GGA-PBEsol gives Zr2Al4C5 [R-3m] (+1.5% [1-100] uniaxial strain, lateral dimensions fixed) an average DOS within approximately ±0.4 eV of the Fermi level of 0.175 states/eV per atom, an E_strained − E_unstrained of 3.042 meV per atom and a longitudinal stress in uniaxial tension (+) or compression (−) of 5.516 GPa.
optPBE-vdW gives TiZnCu2S2Se2 [Aem2] an average DOS within approximately ±0.4 eV of the Fermi level of 0.470 states/eV per atom.